TaGeSe2 [P-6m2] by hybrid DFT (HSE06) → volume 21.8 Å³/atom
NiCuTe [F-43m], under biaxial strain of -1% in the (001) plane by DFT (PBEsol) → lowest optical phonon at the zone centre (negative if imaginary) 121.7 cm⁻¹
SrO4 [P2/m] by DFT (PBEsol) → lowest optical phonon at the zone centre (negative if imaginary) 20.17 cm⁻¹
AgGa3As2S2 [P-4m2] by hybrid DFT (HSE06) → calculated smallest direct gap 1.185 eV